First-principles data

With HSE06, we obtain for CoRhSe4 (No. 14) a calculated electronic band gap of 0.00 eV.
With HSE06, we obtain for Zr2WO4(PO4)2 (No. 60) a calculated electronic band gap of 5.29 eV.
Calculations on Rb(H2S)(SH) (P-1) with r2SCAN+rVV10 yield a calculated electronic band gap of 4.14 eV.
Calculations on Zn2(AsO4)(OH) (No. 2) with GW (G₀W₀@r2SCAN) yield a calculated electronic band gap of 5.43 eV.
Calculations on RbBeUS4 (No. 11) with HSE06 yield a calculated electronic band gap of 1.01 eV.
Calculations on LiCeOTe (No. 129) with HSE06 yield a calculated electronic band gap of 2.81 eV.
With r2SCAN+U, we obtain for KLiPuBr6 (No. 163) a calculated electronic band gap of 1.22 eV.
With HSE06, we obtain for Cu3POSe3 (No. 8) a calculated electronic band gap of 1.27 eV.
Calculations on Ca5In2Sb6 (No. 55) with HSE06 yield a calculated electronic band gap of 0.63 eV. When it is measured, the optical gap is 0.64 eV (Ca5Ga2As6 type, optical absorption).
Calculations on Cr2HfS4 (No. 12) with r²SCAN yield a calculated electronic band gap of 0.00 eV.
Calculations on HgMn(SCN)4 (No. 82) with HSE06 yield a calculated electronic band gap of 3.46 eV.
Calculations on Sc2MgIn (No. 47) with r²SCAN yield a calculated electronic band gap of 0.00 eV.